1. CsNi4F12 in R3, No. 146: r2SCAN+U enthalpy of formation -2.1 eV/atom
2. NiRu3Rh2 in P-62m, No. 189: r²SCAN net spin moment 0.1 μ_B/atom